- CaCu5-type SrCu5, (0001)-plane biaxial strain: -2%: PET-OMAD-S (machine-learned potential) lowest zone-center optical phonon frequency (negative if imaginary) 73.76 cm⁻¹
- 1T-titanium disulfide, (0001)-plane biaxial strain: -1%: r2SCAN+rVV10 calculated energy band gap 0.00 eV [expt.: unstrained TiS2 (1T, P-3m1): band gap = 0.17 eV]
- Ge4SSe3 (Pmm2): rev-vdW-DF2 maximum first-shell Ge–neighbour separation r_max 2.828 Å
- zinc-blende aluminum antimonide, lattice parameters set to GaSb values: GGA-PBE calculated energy band gap 1.25 eV [expt.: unstrained AlSb (F-43m): band gap = 1.65 eV (300 K)]